Within r2SCAN meta-GGA, RhZnZr (P-62m) is found to have a R(450 nm) of 56 %, a R(550 nm) of 49 %, a R(633 nm) of 47 % and a R(650 nm) of 47 %.

Within r2SCAN meta-GGA, double hexagonal close-packed Ce (P63/mmc) is found to have a R(450 nm) of 72 %, a R(550 nm) of 74 %, a R(633 nm) of 70 % and a R(650 nm) of 69 %.

ZrCuAgZn (F-43m) was studied in r2SCAN meta-GGA, where its R(450 nm) equals 46 %, its R(550 nm) equals 41 %, its R(633 nm) equals 48 % and its R(650 nm) equals 50 %.

Within r2SCAN meta-GGA, InLa₄Pd (C2/c) is found to have a R(450 nm) of 57 %, a R(550 nm) of 64 %, a R(633 nm) of 63 % and a R(650 nm) of 63 %.

Al₇Cu₅La (Imm2) was studied in r2SCAN meta-GGA, where its R(450 nm) equals 65 %, its R(550 nm) equals 63 %, its R(633 nm) equals 62 % and its R(650 nm) equals 62 %.

Within r2SCAN meta-GGA, CaNiBN (P4/nmm) is found to have a R(450 nm) of 36 %, a R(550 nm) of 45 %, a R(633 nm) of 47 % and a R(650 nm) of 46 %.

Within r2SCAN meta-GGA, LuNi (Pnma) is found to have a R(450 nm) of 54 %, a R(550 nm) of 57 %, a R(633 nm) of 59 % and a R(650 nm) of 59 %.

CaCuLaRh (Amm2) was studied in r2SCAN meta-GGA, where its R(450 nm) equals 45 %, its R(550 nm) equals 53 %, its R(633 nm) equals 58 % and its R(650 nm) equals 57 %.

Au₂Mg₃Zn₃ (Cmcm) was studied in r2SCAN meta-GGA, where its R(450 nm) equals 72 %, its R(550 nm) equals 70 %, its R(633 nm) equals 72 % and its R(650 nm) equals 74 %.

Mg₄Pd₂Rh (Cmmm) was studied in r2SCAN meta-GGA, where its R(450 nm) equals 55 %, its R(550 nm) equals 63 %, its R(633 nm) equals 66 % and its R(650 nm) equals 67 %.

Within r2SCAN meta-GGA, Au₂CaGa₂ (I4/mmm) is found to have a R(450 nm) of 65 %, a R(550 nm) of 74 %, a R(633 nm) of 75 % and a R(650 nm) of 74 %.

Within r2SCAN meta-GGA, Ba2RhPd3Ge4 (P-4m2) is found to have a R(450 nm) of 41 %, a R(550 nm) of 55 %, a R(633 nm) of 61 % and a R(650 nm) of 62 %.

Ga₂MgPdSr (Imm2) was studied in r2SCAN meta-GGA, where its R(450 nm) equals 59 %, its R(550 nm) equals 64 %, its R(633 nm) equals 61 % and its R(650 nm) equals 62 %.

Au2AgSn (Fm-3m) was studied in r2SCAN meta-GGA, where its R(450 nm) equals 72 %, its R(550 nm) equals 74 %, its R(633 nm) equals 70 % and its R(650 nm) equals 70 %.

PtTi3Se6 (R-3) was studied in r2SCAN meta-GGA, where its R(450 nm) equals 39 %, its R(550 nm) equals 36 %, its R(633 nm) equals 44 % and its R(650 nm) equals 45 %.

Ac₂Al₃Si (Pmm2) was studied in r2SCAN meta-GGA, where its R(450 nm) equals 48 %, its R(550 nm) equals 47 %, its R(633 nm) equals 52 % and its R(650 nm) equals 52 %.